{"formula": "Al₂Ru₃B₂", "sg": "Cmmm", "case": "Ga replacing Al, 1 in 10", "xc": "r2SCAN+SOC", "remark": "doubtful: it includes the strain energy of another functional's geometry", "substitution energy E_sub [eV]": 0.94}
{"formula": "C49 zirconium disilicide", "case": "Fe replacing Si (next to 2 Si and 6 Zr), 1 in 36", "xc": "HSE06", "substitution energy E_sub [eV]": 0.75}
{"formula": "ordered MoS₀.₅Se₀.₇₅Te₀.₇₅", "sg": "P1", "case": "I replacing Te (site 2 of 3), 1 in 6", "xc": "optB88-vdW", "remark": "doubtful: it includes the strain energy of another functional's geometry", "substitution energy E_sub [eV]": 0.69}
{"formula": "GeSi12C3", "sg": "Cm", "case": "B substituting for C (site 1 of 3), 1 in 6", "xc": "r2SCAN", "substitution energy E_sub [eV]": -0.89}
{"formula": "O1-nickel dioxide", "case": "Co replacing Ni, 1 in 18", "xc": "HSE06+D3(BJ)", "remark": "doubtful: it includes the strain energy of another functional's geometry", "substitution energy E_sub [eV]": -0.65}
{"formula": "ordered GaTe₀.₇₅S₀.₂₅", "sg": "P3̄m1", "case": "Cd replacing Ga (site 2 of 4), 1 in 24", "xc": "SG4", "remark": "doubtful: it includes the strain energy of another functional's geometry", "substitution energy E_sub [eV]": 0.90}
{"formula": "In6PAs4Sb", "sg": "P3m1", "case": "Pb substituting for In (site 4 of 6), 1 in 18", "xc": "PBEsol", "remark": "doubtful", "substitution energy E_sub [eV]": 1.03}
{"formula": "CuRbC₂", "sg": "P4₂/mmc", "case": "N replacing C, 1 in 16", "xc": "PBEsol", "substitution energy E_sub [eV]": -1.02}
{"formula": "GaLa₃O₆", "sg": "Cmc2₁", "case": "H replacing O (site 1 of 4), 1 in 24", "xc": "r2SCAN+rVV10", "substitution energy E_sub [eV]": 5.53}
{"formula": "OsTl₂PbO₆", "sg": "R3̄", "case": "Zn replacing Tl, 1 in 6", "xc": "WC", "remark": "doubtful: it includes the strain energy of another functional's geometry", "substitution energy E_sub [eV]": -0.55}
{"formula": "Ga₂Ca₂O₅", "sg": "Ima2", "case": "Ge replacing O (4-fold site), 1 in 20", "xc": "LDA", "remark": "doubtful: it includes the strain energy of another functional's geometry", "substitution energy E_sub [eV]": 9.45}
{"formula": "CoAuSn6", "sg": "R-3", "case": "Pd substituting for Au, 1 in 4", "xc": "r2SCAN+SOC", "remark": "doubtful: it includes the strain energy of another functional's geometry", "substitution energy E_sub [eV]": -0.25}
{"formula": "ZnCd₂Se₃", "sg": "P31m", "case": "As replacing Se (next to 3 Cd and 1 Zn), 1 in 18", "xc": "r2SCAN", "substitution energy E_sub [eV]": 2.22}
{"formula": "Nb₅Te₄", "sg": "I4/m", "case": "Ta replacing Nb (12-fold site), 1 in 15", "xc": "r2SCAN+SOC", "remark": "doubtful: it includes the strain energy of another functional's geometry", "substitution energy E_sub [eV]": 0.21}
{"formula": "ordered Cs₀.₅Rb₀.₅CdSb", "sg": "P4mm", "case": "In replacing Cd, 1 in 8", "xc": "r2SCAN", "substitution energy E_sub [eV]": 0.06}
{"formula": "PtTiSe₄", "case": "Nb replacing Ti in a sheet, 1 in 6", "xc": "vdW-DF-cx", "remark": "doubtful: it includes the strain energy of another functional's geometry", "substitution energy E_sub [eV]": 1.33}
{"formula": "In2Si2O7", "sg": "Fd-3m", "case": "Ga substituting for Si, 1 in 8", "xc": "r2SCAN", "substitution energy E_sub [eV]": 4.63}
{"formula": "V2TaMoS8", "sg": "P-6m2", "case": "Cl substituting for S (site 4 of 4), 1 in 24", "xc": "PET-OMat-S (machine-learned potential)", "remark": "doubtful: it includes the strain energy of another functional's geometry", "substitution energy E_sub [eV]": -0.77}
{"formula": "VMg₂I₆", "sg": "P1̄", "case": "Br replacing I (next to 3 Mg), 1 in 24", "xc": "rVV10", "substitution energy E_sub [eV]": -0.50}
{"formula": "NbW₂TiSe₈", "sg": "P6̄m2", "case": "Ta replacing W, 1 in 8", "xc": "MACE-MPA-0 (machine-learned potential)", "remark": "doubtful: it includes the strain energy of another functional's geometry", "substitution energy E_sub [eV]": -0.84}
{"formula": "SnPb₂Se₂Te", "sg": "P3̄m1", "case": "Bi replacing Te, 1 in 4", "xc": "r2SCAN", "remark": "doubtful", "substitution energy E_sub [eV]": 1.60}
{"formula": "CuAuYMg", "sg": "F4̄3m", "case": "Ni replacing Au, 1 in 8", "xc": "SevenNet-l3i5 (machine-learned potential)", "substitution energy E_sub [eV]": 1.05}
{"formula": "MnCa₂SbO₆", "sg": "P2₁/m", "case": "Zn replacing Mn, 1 in 4", "xc": "r2SCAN", "remark": "not the ground state", "substitution energy E_sub [eV]": 1.79}
{"formula": "Sc₂SbTe", "sg": "P4/mmm", "case": "P replacing Te, 1 in 8", "xc": "SevenNet-0 (machine-learned potential)", "substitution energy E_sub [eV]": -0.69}